Computed values

CaNi5Sn3 (Cmcm); r²SCAN; ω_p 3.06 eV; Fermi velocity v_F (rms) 3.31 ×10⁵ m/s; ρλ 18.6 ×10⁻¹⁶ Ω m²; lowest free-carrier plasma energy 2.42 eV; ω_p,max 3.71 eV; figure of merit ρλ along the optimal transport axis 13.5 ×10⁻¹⁶ Ω m²
KPuBr4 (C2/m); r²SCAN+rVV10 shifted to the HSE06 gap; direct-transition absorption onset at α = 1 × 10⁴ cm⁻¹ 3.37 eV; computed absorption edge offset above E_g 0.33 eV; direct-transition absorption onset at α = 10 × 10⁴ cm⁻¹ 5.31 eV; α_dir(589 nm) 0.00 per μm; ideal solar cell efficiency η (thickness L = 0.5 μm, direct absorption) 0.9 %
Li4FeVTe2O12 (P1); HSE06; computed E_gap with SO coupling 2.73 eV
CeRu3Si2 (P6/mmm); r²SCAN; d_NN(Ru–Si) 2.39 Å; d_NN(Ce–Si) 3.29 Å
Ta5Ga2Si (I4/mcm); r²SCAN; unscreened Drude plasma frequency ħω_p 3.26 eV; energy of the lowest-lying plasmon 20.20 eV; absorptance averaged over the solar spectrum in the opaque limit 46 %; visible light transmission (VLT) through a 10 nm film 25 %; spectral width of the indefinite-permittivity range 0.00 eV; average imaginary part of the interband relative permittivity (800–2500 nm) 33
Ca3CuRhO6 (C2/c); r²SCAN; m_h at 42° to the (100) plane normal 3.6 m_0; hole effective mass along the b axis 3.9 m_0; hole effective mass at 42° from the c axis 11 m_0
CeAgSb2 (P4/nmm); r²SCAN+rVV10; unscreened Drude plasma frequency ħω_p 3.17 eV; absorptance averaged over the solar spectrum in the opaque limit 48 %; visible light transmission (VLT) through a 10 nm film 27 %; average imaginary part of the interband relative permittivity (800–2500 nm) 20
La6PtTe5 (C2/m); r²SCAN+rVV10; formation enthalpy -1.74 eV per atom